1. TbSbTe3 [R3m]: r2SCAN+rVV10 bulk modulus 31 GPa
2. Ca$_2$RuO$_4$ [Pbca]: r2SCAN+rVV10 shear modulus 45 GPa, Young's modulus 124 GPa